Calculated properties

Ag (001)/GeO2 (0001) (quartz structure) stack by r²SCAN+rVV10 with HSE06 band edges → electron Schottky barrier 0.195 eV
In (101)/SrSnO3 (001) (orthorhombic perovskite structure) stack by r²SCAN+rVV10 (remark: this method failed a lab check: a work of adhesion's change between two substrates) → separation work 1.12 J/m², metal–substrate work of adhesion W_a (not exceeding 2σ_metal) 1.03 J/m², contact angle θ 0 °
CaI2/ZrS2 bilayer by r²SCAN+rVV10 with HSE06 band edges → conduction band offset (CaI2 relative to ZrS2) 2.60 eV
Pm-3m NbIr3(100) on I41/amd YSi2(001), fit 2 by r²SCAN+rVV10 → ideal work of separation (W_sep) 4.97 J/m², shortest interfacial contact distance 2.27 Å, Φ(NbIr3) − Φ(YSi2) 0.523 eV
Fm-3m MgS(100) on Fm-3m LiF(100), fit 2 by r²SCAN+rVV10 → ideal work of separation (W_sep) 0.313 J/m², shortest interfacial contact distance 2.12 Å, interface dipole Δ 1.34 eV
MoS2/BiTeBr bilayer by HSE06 with r²SCAN's spin-orbit shift → calculated energy gap of BiTeBr 1.41 eV, calculated energy gap of MoS2 2.07 eV
NaF (100) [Fm-3m] grown on ZnAl2S4 (100) [Fd-3m] by r²SCAN+rVV10 with HSE06 band edges → valence band offset (NaF relative to ZnAl2S4) -2.77 eV, conduction band offset (NaF relative to ZnAl2S4) 2.66 eV
Ta3Be on amorphous ZrO2 by r²SCAN with HSE06 band edges (remark: a learned potential made the glass; doubtful) → hole Schottky barrier 3.94 eV
R-3 CrCl3(0001) on P63/mmc MoSe2(0001) by r²SCAN+rVV10 → ideal work of separation (W_sep) 0.302 J/m², shortest interfacial contact distance 3.69 Å, interface dipole Δ -0.0609 eV
Ti (0001) [P6_3/mmc] on top of HfZrO4 (001) [P2_1] [ferroelectric hafnia (100)], lattice match 3 by r²SCAN+rVV10 with HSE06 band edges (remark: this method failed a lab check: a barrier's change between two metals on one substrate) → electron Schottky barrier 1.13 eV, hole Schottky barrier 4.59 eV
PbSe (110) [Fm-3m] deposited on TiO2 (110) [P4_2/mnm], lattice match 2 by r²SCAN+rVV10 → ideal work of separation (W_sep) 0.404 J/m², shortest interfacial contact distance 2.50 Å, interface dipole Δ -0.640 eV
B dissolved in Ag at 600 K by DFT-r2SCAN → grain-boundary segregation free energy ΔG_seg -0.347 eV, ΔE_seg (deepest site) -0.742 eV, excess volume per solute atom 11.0 Å3
Fd-3m TiW(111) [bcc (111)] on Fm-3m Au(111) by r²SCAN+rVV10 → ideal work of separation (W_sep) 4.12 J/m², shortest interfacial contact distance 2.62 Å, Φ(TiW) − Φ(Au) -1.86 eV
P-3m1 NiTe2(0001) on Pmc21 AlInN2(110) [wurtzite (10-10)] by r²SCAN+rVV10 → shortest interfacial contact distance 2.27 Å, interface dipole Δ 0.487 eV
Ge2ON2 (110) [Cmc2_1] deposited on WS2 (0001) [P6_3/mmc] by r²SCAN+rVV10 → ideal work of separation (W_sep) 0.323 J/m², shortest interfacial contact distance 2.73 Å, interface dipole Δ 0.629 eV
Al (111) [Fm-3m] deposited on Ta2O5 (100) [C2/c] by r²SCAN+rVV10 → shortest interfacial contact distance 1.88 Å, interface dipole Δ -0.432 eV